Relaxed structures from a DFT study of interstitial H near the interface of amorphous HfO2 on amorphous SiO2

They can include metastable forms and reference structures, such as a clean host or a free molecule. Learned potentials proposed many of the starting structures, and made any amorphous part.

A periodic cell (HHf40O150Si35, charge +1), relaxed in r2SCAN:
226
Lattice="11 0 0 0 11 0 0 0 24.3671" pbc="T T T"
O 7.058 3.641 0.114
Hf 8.045 7.341 0.135
Si 8.056 2.347 0.194
Hf 3.258 10.727 0.281
O 1.182 3.269 0.548
O 0.841 8.602 0.488
O 7.111 1.193 0.931
Hf 4.365 7.593 0.903
O 9.364 2.796 1.087
Hf 10.626 4.659 1.117
Hf 10.807 10.212 1.2
O 1.525 0.267 1.333
O 6.279 8.032 1.27
O 8.736 5.761 1.38
O 9.071 8.688 1.412
Hf 7.331 10.061 1.507
O 3.958 0.835 1.894
O 3.361 9.236 1.91
O 9.192 0.16 2.01
Hf 2.277 2.171 2.07
O 0.592 5.991 2.278
O 4.323 3.283 2.356
O 3.462 6.697 2.462
Hf 5.739 1.876 2.643
O 5.837 10.74 2.888
O 7.46 2.934 2.958
O 0.25 9.122 2.965
O 0.361 1.84 3.093
Hf 9.336 1.904 3.119
Hf 7.886 4.92 3.084
O 1.987 3.894 3.165
O 9.864 4.159 3.228
Hf 1.701 7.671 3.201
O 7.649 9.213 3.349
Hf 3.873 4.92 3.471
O 5.957 5.442 3.491
Hf 9.411 8.296 3.47
Hf 3.689 10.47 3.529
O 2.613 1.11 3.98
O 8.322 6.653 4.161
Hf 0.426 5.05 4.278
O 8.244 0.597 4.369
O 10.942 7.112 4.491
O 2.744 8.803 4.506
O 5.458 1.647 4.606
O 2.233 6.058 4.601
Hf 6.666 10.18 4.833
Hf 1.115 1.922 5.085
O 10 2.298 5.228
O 4.669 10.231 5.233
O 4.017 3.929 5.271
O 7.65 4.424 5.333
Hf 6.572 6.289 5.416
O 6.159 8.251 5.369
O 9.354 9.036 5.394
O 4.551 6.347 5.631
O 1.358 3.876 5.677
O 0.327 0.137 5.759
Hf 9.223 0.339 6.112
O 10.234 5.271 6.064
Hf 4.142 8.405 6.159
Hf 4.494 2.182 6.275
Hf 9.856 7.259 6.327
Hf 2.893 5.218 6.437
Hf 9.032 3.635 6.52
O 2.491 1.682 6.655
O 7.317 10.645 6.695
O 7.953 6.687 6.981
O 8.386 1.832 7.169
O 0.497 7.94 7.243
O 2.799 9.779 7.332
Hf 0.83 9.989 7.302
O 3.094 7.052 7.435
O 4.92 0.582 7.515
O 5.932 2.883 7.564
O 9.805 10.304 7.807
O 3.416 3.775 7.936
O 5.084 8.732 7.926
O 0.014 3.058 7.983
O 1.383 5.389 8.125
Hf 6.801 0.962 8.225
O 5.657 5.755 8.313
Hf 1.817 2.236 8.518
O 8.745 4.225 8.453
O 0.919 0.438 8.717
H 2.084 4.984 8.676
Hf 7.693 6.015 8.916
Hf 4.043 10.41 8.948
Hf 1.756 7.415 8.971
O 9.715 6.495 9.137
Hf 5.126 3.928 9.19
Hf 10.682 4.579 9.263
Hf 4.864 7.405 9.393
O 3.371 1.349 9.505
O 0.427 8.913 9.622
O 6.104 10.447 9.574
O 8.441 1.103 9.666
O 3.173 8.643 9.672
O 6.917 7.598 9.825
Hf 10.093 10.8 9.769
O 3.378 6.082 9.968
O 5.968 2.175 10.056
O 6.883 4.58 10.203
O 1.347 3.531 10.273
O 0.865 6.185 10.503
Hf 7.933 2.871 10.622
O 9.034 9.282 10.663
O 9.799 3.696 10.892
Hf 10.315 7.631 10.868
O 3.98 3.753 10.951
Hf 7.035 9.369 11.008
O 10.84 0.917 11.164
O 5.096 8.375 11.312
O 3.921 10.665 11.289
Hf 4.165 1.745 11.418
Hf 2.504 5.088 11.514
Hf 0.247 2.63 11.925
O 8.886 6.621 11.877
Si 4.164 9.366 12.225
O 7.273 10.912 12.177
O 2.354 1.974 12.356
O 7.843 2.434 12.492
O 0.306 7.872 12.526
O 5.398 1.633 12.924
O 0.988 4.387 12.982
O 3.444 5.919 13.037
O 7.213 8.221 12.99
O 2.888 8.735 12.988
Si 6.95 1.202 13.086
Si 8.336 7.05 13.316
O 5.178 9.768 13.457
O 0.313 1.933 13.799
Si 1.849 1.479 13.865
O 2.018 10.911 13.982
Si 0.019 7.642 14.09
O 7.663 5.857 14.162
Si 6.132 8.685 14.181
O 9.632 4.189 14.255
O 9.413 7.802 14.271
Si 0.217 4.618 14.446
Si 4.293 6.05 14.403
O 5.325 7.323 14.438
Si 2.274 9.387 14.36
O 7.362 0.917 14.615
O 5.041 4.619 14.617
O 0.418 6.199 14.662
O 2.795 2.225 14.911
O 0.902 8.731 14.877
Si 8.376 4.765 15.137
O 7.031 9.385 15.33
O 3.34 9.296 15.566
O 7.206 3.803 15.742
O 0.699 3.929 15.822
O 3.442 6.291 15.778
Si 7.656 10.855 15.774
Si 5.591 3.913 15.979
O 9.224 10.941 16.203
O 4.943 2.454 16.296
Si 3.387 2.021 16.403
O 9.113 5.46 16.392
O 0.305 1.476 16.838
O 3.062 0.528 16.896
Si 3.351 9.957 17.041
O 6.896 0.281 17.124
Si 0.891 2.988 17.12
O 5.068 4.832 17.229
Si 4.183 6.206 17.227
Si 10.005 0.686 17.426
O 2.492 2.955 17.383
O 5.283 7.369 17.478
O 4.79 9.879 17.679
Si 8.923 5.735 17.964
O 2.388 9.1 18.009
O 9.151 1.831 18.228
O 7.608 6.575 18.192
Si 6.172 10.386 18.234
O 3.077 6.479 18.378
O 0.153 3.508 18.471
O 10.195 6.568 18.48
Si 6.425 7.523 18.615
O 6.99 9.041 18.616
O 10.357 10.58 18.56
O 8.701 4.36 18.774
Si 9.683 3.125 19.06
Si 2.597 7.885 19.07
O 5.958 0.276 19.545
O 1.196 7.626 19.761
Si 10.654 7.243 19.864
O 5.9 7.08 20.087
Si 9.891 10.21 20.07
O 3.645 8.359 20.232
O 9.838 8.604 20.209
O 8.437 10.807 20.439
Si 7.021 0.527 20.716
O 9.678 2.88 20.677
O 7.2 2.116 20.843
O 10.434 6.167 21.067
Si 4.732 7.533 21.113
O 10.968 10.875 21.095
Si 8.378 2.864 21.648
O 3.955 6.258 21.741
O 7.837 4.329 22.061
O 6.357 10.974 22.072
O 5.436 8.477 22.256
O 1.05 7.482 22.533
Si 0.451 0.293 22.566
O 1.008 1.831 22.585
Si 10.667 6.571 22.619
O 5.216 4.187 22.709
O 2.613 4.081 22.791
Si 3.893 5.113 22.901
O 1.752 10.25 22.944
Si 6.121 9.728 23.034
O 8.598 2.045 23.053
Si 6.699 4.598 23.194
O 9.439 7.445 23.152
Si 1.958 2.781 23.515
Si 1.643 8.619 23.473
O 6.752 6.135 23.617
O 10.817 5.331 23.658
O 10.421 10.938 23.733
O 3.219 8.573 23.836
O 7.497 9.341 23.82
O 3.06 1.775 24.171
O 3.947 5.891 24.316
O 5.209 10.241 24.293

A periodic cell (HHf40O150Si35, charge +1), relaxed in r2SCAN:
226
Lattice="11 0 0 0 11 0 0 0 24.3671" pbc="T T T"
O 7.046 3.634 0.135
Hf 8.034 7.345 0.121
Si 8.042 2.33 0.192
Hf 3.252 10.717 0.279
O 1.171 3.259 0.548
O 0.825 8.592 0.487
O 7.097 1.176 0.922
Hf 4.342 7.57 0.928
O 9.355 2.778 1.077
Hf 10.608 4.642 1.093
Hf 10.805 10.193 1.217
O 1.52 0.251 1.346
O 8.724 5.719 1.306
O 6.258 8.032 1.277
O 9.056 8.659 1.429
Hf 7.327 10.052 1.513
O 3.949 0.831 1.892
O 3.377 9.237 1.904
O 9.18 0.146 2.012
Hf 2.267 2.171 2.077
O 0.534 5.986 2.29
O 4.275 3.27 2.395
O 3.411 6.687 2.489
Hf 5.711 1.873 2.638
O 7.443 2.896 2.948
O 5.834 10.74 2.886
Hf 7.835 4.892 2.978
O 0.238 9.096 2.985
O 0.346 1.821 3.099
Hf 9.323 1.886 3.121
O 1.941 3.894 3.17
O 9.81 4.135 3.203
Hf 1.673 7.641 3.26
O 5.911 5.407 3.428
O 7.66 9.232 3.368
Hf 3.832 4.92 3.533
Hf 9.396 8.269 3.501
Hf 3.689 10.462 3.514
O 2.603 1.09 3.978
O 8.264 6.615 4.026
Hf 0.354 5.031 4.247
O 8.261 0.578 4.394
O 10.918 7.095 4.529
O 2.765 8.786 4.51
O 5.466 1.638 4.608
O 2.178 6.024 4.649
Hf 6.679 10.214 4.832
Hf 1.093 1.871 5.088
O 9.978 2.275 5.233
O 4.675 10.242 5.225
O 3.901 3.864 5.29
O 7.564 4.407 5.299
Hf 6.569 6.289 5.33
O 6.169 8.272 5.342
O 9.338 8.955 5.451
O 4.563 6.324 5.595
O 0.324 0.094 5.747
O 1.244 3.826 5.673
O 10.145 5.249 6.001
Hf 4.214 8.432 6.119
Hf 9.232 0.325 6.152
Hf 4.486 2.16 6.279
Hf 9.905 7.238 6.421
Hf 8.95 3.632 6.468
Hf 2.666 5.054 6.497
O 2.478 1.652 6.663
O 7.335 10.624 6.715
O 7.916 6.671 6.941
O 8.388 1.82 7.195
O 0.61 7.965 7.219
O 2.875 9.74 7.283
Hf 0.908 9.988 7.299
O 4.939 0.556 7.513
O 3.237 6.913 7.477
O 5.943 2.87 7.551
H 4.116 6.472 7.648
O 9.873 10.298 7.824
O 3.421 3.721 7.936
O 0.063 2.982 8.003
O 1.246 5.487 7.992
O 5.094 8.645 7.951
Hf 6.808 0.947 8.248
O 8.794 4.272 8.382
O 5.562 5.805 8.394
Hf 1.855 2.23 8.562
O 1.032 0.37 8.763
Hf 7.699 6.031 8.876
Hf 4.042 10.403 8.946
Hf 1.748 7.303 9.011
O 9.707 6.563 9.053
Hf 5.145 3.897 9.184
Hf 10.778 4.604 9.153
O 3.438 1.351 9.525
Hf 4.898 7.47 9.568
O 0.451 8.846 9.646
O 6.094 10.413 9.588
O 8.468 1.057 9.679
O 3.178 8.654 9.661
Hf 10.164 10.777 9.784
O 6.963 7.594 9.89
O 3.368 6.161 10.041
O 6.009 2.159 10.051
O 6.925 4.553 10.127
O 1.379 3.531 10.281
O 0.835 6.145 10.5
Hf 7.993 2.859 10.601
O 9.08 9.299 10.707
O 9.82 3.724 10.84
O 4.016 3.769 10.94
Hf 10.303 7.605 10.87
Hf 7.085 9.396 11.035
O 10.879 0.95 11.146
O 3.929 10.693 11.343
Hf 4.187 1.759 11.444
O 5.127 8.43 11.408
Hf 2.515 5.074 11.51
Hf 0.241 2.679 11.906
O 8.863 6.616 11.88
O 7.268 10.931 12.203
Si 4.18 9.423 12.305
O 2.377 2.016 12.369
O 7.894 2.44 12.479
O 0.316 7.834 12.52
O 5.435 1.688 12.942
O 0.99 4.412 12.986
O 3.457 5.92 13.037
O 7.221 8.248 13.012
O 2.896 8.761 13.021
Si 6.98 1.237 13.104
Si 8.327 7.054 13.32
O 5.182 9.817 13.544
O 0.309 1.973 13.785
Si 1.841 1.512 13.863
O 1.994 10.94 13.976
Si 0.02 7.637 14.087
O 7.648 5.867 14.169
Si 6.147 8.708 14.216
O 9.631 4.215 14.254
O 9.416 7.794 14.266
Si 4.297 6.068 14.407
Si 2.245 9.419 14.372
Si 0.22 4.63 14.453
O 5.33 7.346 14.45
O 7.391 0.94 14.63
O 5.048 4.639 14.626
O 0.431 6.208 14.687
O 2.788 2.234 14.927
O 0.87 8.757 14.865
Si 8.374 4.779 15.141
O 7.069 9.398 15.354
O 3.294 9.326 15.587
O 7.208 3.814 15.75
O 0.691 3.938 15.829
O 3.444 6.309 15.781
Si 7.689 10.873 15.787
Si 5.593 3.929 15.987
O 9.259 10.96 16.204
O 4.945 2.469 16.302
Si 3.387 2.044 16.418
O 9.111 5.475 16.393
O 3.063 0.559 16.936
O 0.328 1.492 16.858
O 6.944 0.293 17.148
Si 0.898 3.01 17.134
Si 3.353 9.987 17.056
O 5.065 4.847 17.237
Si 4.177 6.219 17.233
Si 10.026 0.701 17.437
O 2.501 2.992 17.392
O 5.274 7.381 17.497
O 4.822 9.899 17.618
Si 8.922 5.748 17.964
O 2.411 9.134 18.047
O 9.167 1.845 18.235
O 7.605 6.585 18.194
Si 6.183 10.394 18.231
O 3.064 6.493 18.378
O 0.16 3.529 18.485
O 10.196 6.584 18.474
Si 6.421 7.526 18.63
O 6.98 9.045 18.64
O 10.368 10.59 18.569
O 8.704 4.374 18.776
Si 9.688 3.142 19.068
Si 2.598 7.898 19.084
O 5.941 0.281 19.541
O 1.189 7.65 19.763
Si 10.65 7.255 19.86
O 5.9 7.068 20.099
Si 9.884 10.216 20.072
O 9.823 8.609 20.208
O 3.648 8.352 20.25
O 8.43 10.822 20.423
Si 7.011 0.534 20.707
O 9.668 2.895 20.685
O 7.188 2.124 20.835
O 10.432 6.17 21.055
Si 4.735 7.522 21.128
O 10.953 10.867 21.111
Si 8.363 2.868 21.648
O 3.957 6.249 21.758
O 7.821 4.329 22.078
O 6.36 10.972 22.065
O 5.439 8.474 22.262
O 1.047 7.477 22.531
Si 0.441 0.282 22.58
O 0.997 1.82 22.591
Si 10.666 6.563 22.609
O 5.203 4.171 22.731
O 2.602 4.071 22.791
Si 3.881 5.101 22.914
O 8.576 2.038 23.047
Si 6.116 9.733 23.033
O 1.747 10.24 22.951
O 9.432 7.429 23.145
Si 6.683 4.593 23.212
Si 1.949 2.771 23.517
Si 1.637 8.608 23.479
O 10.826 5.318 23.639
O 6.724 6.131 23.631
O 3.213 8.556 23.848
O 7.489 9.341 23.824
O 10.417 10.928 23.752
O 3.05 1.769 24.176
O 3.922 5.873 24.333
O 5.198 10.258 24.278

A periodic cell (HHf40O150Si35, charge -1), relaxed in r2SCAN:
226
Lattice="11 0 0 0 11 0 0 0 24.3671" pbc="T T T"
O 7.014 3.73 0.023
Si 7.955 2.408 0.166
Hf 8.044 7.375 0.159
Hf 3.35 10.795 0.19
O 1.191 3.274 0.537
O 0.891 8.73 0.67
O 6.982 1.31 0.908
Hf 4.354 7.62 0.868
O 9.27 2.829 1.058
Hf 10.559 4.617 1.149
O 1.67 0.278 1.243
O 6.267 8.034 1.18
O 9.055 8.748 1.379
Hf 10.816 10.471 1.429
O 8.686 5.866 1.513
Hf 7.248 10.131 1.452
O 3.983 0.959 1.842
O 3.557 9.352 1.79
O 8.964 0.185 1.951
Hf 2.197 2.112 2.057
O 0.632 5.876 2.231
O 3.474 6.754 2.429
O 4.121 3.425 2.515
Hf 5.632 1.995 2.71
O 0.104 1.336 2.805
O 5.834 10.85 2.917
O 7.346 3.07 2.963
O 0.162 9.192 3.019
Hf 9.209 1.917 3.094
Hf 1.596 7.65 3.128
O 9.793 4.148 3.218
O 7.515 9.155 3.248
Hf 7.881 5.02 3.275
O 1.423 3.421 3.391
Hf 9.316 8.319 3.389
Hf 3.715 10.496 3.454
Hf 4.005 5.104 3.663
O 5.963 5.568 3.704
O 2.502 1.034 3.897
O 8.143 0.639 4.336
Hf 0.395 5.011 4.314
O 2.74 8.83 4.295
O 2.221 5.948 4.431
O 8.371 6.711 4.358
O 10.939 7.132 4.367
O 5.31 1.752 4.633
Hf 6.657 10.085 4.825
Hf 1.131 2.005 5.029
O 10.007 2.343 5.138
O 4.661 10.2 5.178
O 3.898 3.949 5.337
O 9.211 9.153 5.275
O 6.134 8.169 5.377
O 7.652 4.465 5.461
O 0.271 0.194 5.712
O 4.47 6.327 5.747
O 1.308 3.925 5.801
Hf 6.511 6.253 5.802
Hf 9.179 0.36 6.048
O 10.186 5.32 6.002
Hf 4.024 8.405 6.054
Hf 9.767 7.32 6.164
Hf 4.453 2.267 6.374
O 2.434 1.681 6.623
Hf 9.112 3.635 6.577
Hf 2.746 5.271 6.601
O 2.407 7.315 6.66
O 7.271 10.664 6.666
O 8.361 1.856 7.125
O 8.05 6.825 7.11
O 0.175 8.171 7.225
Hf 0.751 10.137 7.302
O 2.704 9.769 7.399
O 4.877 0.557 7.519
O 5.934 2.877 7.63
O 4.967 8.61 7.818
O 9.734 10.43 7.797
O 0.039 3.078 7.977
O 3.445 3.711 7.997
O 1.235 5.528 8.023
O 5.901 5.72 8.106
Hf 6.768 0.97 8.207
H 3.47 6.359 8.306
Hf 1.859 2.279 8.524
O 8.839 4.255 8.475
Hf 1.725 7.463 8.591
O 0.836 0.534 8.755
Hf 4.03 10.304 8.925
Hf 7.824 6.014 9
Hf 10.854 4.637 9.246
Hf 5.128 3.986 9.319
O 9.822 6.473 9.312
Hf 4.913 7.303 9.386
O 3.317 1.209 9.5
O 6.101 10.381 9.529
O 8.407 1.109 9.649
O 3.203 8.43 9.632
O 0.469 8.983 9.593
O 6.96 7.593 9.811
Hf 10.076 10.813 9.777
O 5.952 2.169 10.094
O 6.932 4.583 10.231
O 1.383 3.522 10.288
O 4.146 5.725 10.313
O 1.19 6.271 10.46
Hf 7.999 2.876 10.613
O 9.093 9.243 10.674
O 9.849 3.69 10.911
Hf 10.522 7.666 10.868
O 3.9 3.529 11.014
Hf 7.079 9.332 10.961
O 10.712 0.899 11.253
O 5.152 8.325 11.32
O 3.898 10.536 11.265
Hf 4.197 1.603 11.392
Hf 2.626 5.08 11.486
Hf 0.29 2.611 11.907
O 9.03 6.643 11.873
O 7.287 10.881 12.14
Si 4.207 9.284 12.23
O 2.348 1.8 12.343
O 7.829 2.421 12.478
O 0.418 7.826 12.599
O 5.402 1.542 12.951
O 1.033 4.338 13.002
O 7.286 8.198 12.969
O 2.936 8.689 13.031
Si 6.969 1.165 13.057
O 3.427 5.891 13.112
Si 8.428 7.042 13.286
O 5.221 9.722 13.456
O 0.335 1.944 13.821
Si 1.84 1.398 13.857
O 7.726 5.835 14.105
Si 0.081 7.564 14.141
Si 6.196 8.642 14.147
O 1.913 10.827 14.062
O 9.663 4.144 14.343
O 9.476 7.771 14.296
Si 4.33 6.035 14.424
O 5.388 7.285 14.42
Si 2.298 9.321 14.392
Si 0.265 4.534 14.46
O 7.453 0.867 14.574
O 5.08 4.606 14.644
O 0.439 6.113 14.718
O 2.829 2.116 14.899
O 0.982 8.605 14.974
Si 8.404 4.791 15.149
O 7.089 9.333 15.31
O 3.399 9.281 15.574
Si 7.688 10.81 15.745
O 7.251 3.813 15.765
O 3.536 6.303 15.831
O 0.736 3.867 15.86
Si 5.635 3.89 15.991
O 4.999 2.421 16.265
O 9.235 10.871 16.259
Si 3.451 1.972 16.378
O 9.042 5.591 16.403
O 0.359 1.394 16.849
O 3.194 0.494 16.945
O 6.841 0.242 17.045
Si 0.951 2.906 17.131
Si 3.396 9.914 17.052
O 5.096 4.763 17.269
Si 4.31 6.195 17.255
Si 10.054 0.62 17.449
O 2.555 2.892 17.371
O 5.523 7.252 17.44
O 4.814 9.717 17.727
Si 9.014 5.729 18.001
O 2.373 9.104 18.005
O 9.196 1.768 18.238
Si 6.192 10.338 18.191
O 3.239 6.553 18.417
O 0.238 3.397 18.507
O 10.348 6.481 18.502
O 7.793 6.586 18.515
O 7.08 9.044 18.585
O 10.435 10.551 18.608
O 8.793 4.293 18.69
Si 6.538 7.519 18.671
Si 9.743 3.062 19.06
Si 2.651 7.924 19.09
O 5.975 0.264 19.476
O 1.28 7.588 19.808
Si 10.736 7.203 19.892
O 5.884 7.152 20.104
Si 9.916 10.175 20.103
O 3.664 8.475 20.242
O 9.901 8.563 20.197
O 8.436 10.754 20.391
Si 7.038 0.514 20.65
O 9.692 2.866 20.679
O 7.229 2.102 20.752
O 10.508 6.159 21.113
Si 4.714 7.602 21.124
O 10.9 10.861 21.196
Si 8.359 2.868 21.614
O 3.895 6.328 21.692
O 7.806 4.342 21.956
O 6.356 10.983 21.998
O 5.426 8.515 22.274
O 0.97 1.867 22.584
O 5.197 4.271 22.594
Si 0.416 0.324 22.653
O 2.576 4.131 22.743
Si 10.642 6.593 22.675
O 1.007 7.524 22.687
Si 3.859 5.164 22.844
O 8.52 2.066 23.029
Si 6.171 9.759 23.002
O 1.717 10.283 22.98
Si 6.682 4.67 23.096
O 9.399 7.477 23.121
Si 1.961 2.814 23.483
O 6.785 6.198 23.515
Si 1.601 8.687 23.606
O 10.717 5.334 23.696
O 3.212 8.627 23.809
O 7.54 9.377 23.768
O 10.438 0.027 23.873
O 3.112 1.816 24.032
O 3.933 5.921 24.257
O 5.31 10.323 24.267

A periodic cell (HHf40O150Si35, charge +2, net moment 1 μB), relaxed in r2SCAN:
226
Lattice="11 0 0 0 11 0 0 0 24.3671" pbc="T T T"
O 7.023 3.658 0.111
Hf 8.028 7.346 0.114
Si 8.008 2.352 0.177
Hf 3.259 10.713 0.242
O 0.788 8.619 0.483
O 1.197 3.27 0.619
O 7.047 1.213 0.916
Hf 4.336 7.569 0.918
O 9.326 2.794 1.07
Hf 10.582 4.638 1.106
Hf 10.783 10.23 1.235
O 1.552 0.23 1.312
O 6.248 8.016 1.271
O 8.725 5.756 1.374
O 9.047 8.676 1.413
Hf 7.287 10.063 1.483
O 3.94 0.836 1.885
O 3.363 9.218 1.907
O 9.099 0.138 1.976
Hf 2.215 2.079 2.09
O 0.613 5.887 2.328
O 4.161 3.313 2.476
O 3.432 6.663 2.5
Hf 5.669 1.911 2.604
O 7.399 2.942 2.936
O 5.831 10.774 2.893
O 0.269 1.616 3.021
O 0.234 9.095 2.97
Hf 9.293 1.879 3.09
Hf 7.86 4.91 3.056
O 9.812 4.133 3.22
Hf 1.681 7.645 3.247
O 7.616 9.213 3.337
O 5.923 5.431 3.519
Hf 9.372 8.288 3.458
Hf 3.713 10.437 3.504
O 1.725 3.582 3.562
Hf 3.932 4.985 3.633
O 2.579 1.008 3.968
O 8.279 6.644 4.129
Hf 0.338 5.047 4.306
O 8.25 0.601 4.378
O 10.928 7.125 4.494
O 2.773 8.765 4.516
O 5.452 1.679 4.574
O 2.196 5.99 4.648
Hf 6.685 10.191 4.829
Hf 1.126 1.948 5.015
O 10.026 2.341 5.194
O 4.685 10.253 5.231
O 7.61 4.425 5.339
O 3.926 3.911 5.39
Hf 6.603 6.301 5.447
O 6.167 8.26 5.381
O 9.316 9.027 5.39
O 4.547 6.336 5.597
O 0.338 0.153 5.696
O 1.289 3.896 5.859
O 10.175 5.3 6.018
Hf 9.25 0.345 6.108
Hf 4.179 8.431 6.148
Hf 4.53 2.148 6.25
Hf 9.897 7.317 6.355
Hf 9.016 3.643 6.498
O 2.515 1.718 6.629
Hf 2.857 5.279 6.592
O 7.349 10.649 6.698
O 7.985 6.717 6.991
O 8.433 1.836 7.179
O 0.553 8.077 7.193
O 2.863 9.799 7.34
Hf 0.911 10.108 7.266
O 4.952 0.581 7.535
O 5.967 2.869 7.548
O 3.223 7.093 7.503
O 0.14 3.145 7.816
O 9.874 10.319 7.787
O 5.16 8.777 7.912
O 1.293 5.578 8
O 3.437 3.883 8.074
Hf 6.841 0.94 8.238
O 5.713 5.747 8.334
O 8.862 4.283 8.408
Hf 1.911 2.296 8.521
O 0.956 0.515 8.718
Hf 7.768 6.029 8.931
Hf 1.717 7.437 8.903
Hf 4.079 10.414 8.976
O 9.782 6.567 9.122
Hf 5.252 3.87 9.206
Hf 10.828 4.682 9.17
H 3.215 5.296 9.23
Hf 4.928 7.445 9.323
O 3.439 1.383 9.501
O 6.136 10.45 9.594
O 8.494 1.082 9.656
O 3.21 8.605 9.665
O 0.451 8.941 9.655
O 6.957 7.622 9.797
Hf 10.147 10.77 9.767
O 3.383 6.008 9.891
O 6.042 2.158 10.068
O 1.37 3.529 10.249
O 6.984 4.552 10.18
O 0.929 6.193 10.517
Hf 8.036 2.848 10.627
O 9.065 9.278 10.681
O 9.862 3.716 10.828
Hf 10.355 7.643 10.899
O 4.013 3.777 10.958
Hf 7.069 9.368 11.035
O 10.857 0.896 11.176
O 5.117 8.366 11.282
O 3.938 10.674 11.275
Hf 4.191 1.762 11.441
Hf 2.457 5.026 11.605
Hf 0.24 2.621 11.899
O 8.902 6.625 11.862
Si 4.183 9.359 12.199
O 7.327 10.919 12.182
O 2.369 2.007 12.352
O 7.93 2.425 12.498
O 0.351 7.83 12.551
O 5.46 1.657 12.909
O 1.001 4.383 12.994
O 3.449 5.93 13.022
O 7.236 8.218 12.988
O 2.906 8.74 12.965
Si 7.009 1.209 13.093
Si 8.355 7.041 13.31
O 5.211 9.768 13.416
O 0.313 1.953 13.782
Si 1.845 1.485 13.857
O 2.002 10.913 13.934
O 7.669 5.851 14.145
Si 0.045 7.623 14.116
Si 6.148 8.69 14.173
O 9.636 4.192 14.252
O 9.436 7.782 14.268
Si 2.285 9.396 14.335
Si 4.303 6.06 14.401
O 5.333 7.33 14.42
Si 0.215 4.602 14.476
O 7.39 0.922 14.626
O 5.037 4.622 14.601
O 0.443 6.179 14.689
O 2.795 2.215 14.906
O 0.927 8.726 14.879
Si 8.375 4.766 15.136
O 7.042 9.389 15.321
O 3.364 9.322 15.527
O 7.201 3.806 15.731
O 0.695 3.903 15.836
O 3.439 6.301 15.762
Si 7.677 10.852 15.784
Si 5.585 3.91 15.967
O 9.244 10.926 16.211
O 4.947 2.447 16.276
Si 3.392 2.014 16.401
O 9.112 5.462 16.387
O 3.062 0.523 16.891
O 0.321 1.456 16.857
Si 3.361 9.952 17.018
O 6.918 0.269 17.136
Si 0.9 2.968 17.142
O 5.05 4.825 17.212
Si 4.163 6.197 17.223
Si 10.015 0.672 17.442
O 2.505 2.95 17.384
O 5.256 7.361 17.489
O 4.803 9.874 17.645
Si 8.909 5.733 17.962
O 2.394 9.08 17.967
O 9.159 1.824 18.23
O 7.571 6.541 18.178
Si 6.175 10.369 18.231
O 3.045 6.459 18.363
O 0.164 3.494 18.489
O 10.162 6.592 18.482
Si 6.407 7.505 18.619
O 6.982 9.019 18.618
O 10.355 10.57 18.584
O 8.71 4.354 18.767
Si 2.581 7.877 19.045
Si 9.686 3.118 19.064
O 5.938 0.253 19.542
O 1.179 7.643 19.744
Si 10.641 7.25 19.866
O 5.887 7.065 20.095
Si 9.875 10.211 20.092
O 3.634 8.35 20.204
O 9.83 8.605 20.247
O 8.415 10.803 20.444
Si 6.998 0.525 20.71
O 9.66 2.877 20.682
O 7.174 2.115 20.825
O 10.442 6.158 21.061
Si 4.708 7.529 21.102
O 10.934 10.894 21.126
Si 8.348 2.863 21.634
O 3.921 6.266 21.743
O 7.809 4.329 22.052
O 6.337 10.981 22.074
O 5.399 8.485 22.247
O 1.046 7.474 22.543
Si 0.425 0.308 22.593
O 0.97 1.852 22.636
Si 10.669 6.554 22.612
O 5.186 4.193 22.701
O 2.581 4.089 22.816
Si 3.864 5.119 22.898
O 8.554 2.043 23.043
Si 6.105 9.723 23.019
O 1.732 10.258 22.95
Si 6.669 4.607 23.178
O 9.434 7.415 23.152
Si 1.948 2.788 23.547
Si 1.611 8.625 23.482
O 6.729 6.142 23.607
O 10.82 5.314 23.66
O 7.48 9.325 23.804
O 10.409 10.957 23.774
O 3.19 8.578 23.853
O 3.051 1.769 24.173
O 3.92 5.889 24.319
O 5.218 10.237 24.304
